hexagonal WS2 (0001) on cubic InAs (111)A | r2SCAN+rVV10 | work of separation: 0.34 J/m² | shortest distance across: 3.27 Å | interface dipole: 0.12 eV
tetragonal BiOBr (001) grown on tetragonal HfO2 (001) | r2SCAN+rVV10 with HSE06 band edges | valence offset (film less substrate): 1.19 eV